According to r²SCAN, triclinic Mg5CdS2Se4 in P1 has a theoretical density of 3.350 g/cm3, an average distance from each atom to its closest neighbor of 2.497 Å, a unit-cell parameter a of 7.192 Å, a b-axis length of 7.193 Å, a unit-cell parameter c of 7.198 Å and a mean bond length between the Mg site and its 4 nearest neighbours of 2.533 Å.
At the r²SCAN+rVV10 level, monoclinic CuRuBr6 in C2/m shows a DOS near EF (about ±0.2 eV) of 0.508 states/eV per atom, a DOS spin polarization near EF of 2.29 % and a maximum site-projected spin moment of 1.369 μ_B.
According to evGW0@r²SCAN, chalcopyrite silver indium diselenide (+0.8% strain applied along the [001] axis) has a theoretical energy band gap of 0.72 eV. In experiments on unstrained AgInSe2 (chalcopyrite, I-42d), the band gap is 1.24 eV.
According to vdW-DF-cx, orthorhombic CoGaGe in Pnma (remark: doubtful: it includes the strain energy of another functional's geometry) has an enthalpy of formation of -0.22 eV atom⁻¹.